| Formula | Space group | Functional | Net magnetic moment [μB per atom] |
|---|---|---|---|
| LiCaPaF8 | Pmmm | DFT-r2SCAN | 0.0 |